DFT results

Within DFT-PBE, TaOF3 [Cmcm] is found to have a V/N of 15.6 Å^3/atom.